Simulation summary

Crystal, Space group, System, Theory, Remark, Result, measured
hexagonal SrAs2O6, #193, "(10-11) facet, 7.9 Å thin film", r²SCAN+D3(BJ), -, electron affinity 3.52 eV, -
monoclinic MnBiS2, #12, -, PBEsol, -, "near-Fermi-level density of states (DOS, window half-width ≈ 0.4 eV) 0.580 states/eV per atom; electron spin polarization in an energy window around EF -49.64 %; Voigt–Reuss–Hill shear modulus 18.87 GPa; polycrystalline Young's modulus (Hill) 52.65 GPa; largest single-site spin moment (m_max) 2.059 μ_B; Poisson's ratio νH in the Hill approximation 0.395", -
Mo2GaC MAX phase, P63/mmc, -, r2SCAN, -, a-axis lattice constant 3.058 Å; c 13.08 Å, "a = 3.01, c = 13.18 Å (MAX phase)"
ScSb3Se4Te2, -, "Cd(Sb) (site 3 of 3) in a sheet, 1/6 substitution", r2SCAN, doubtful, work function Φ 6.08 eV, -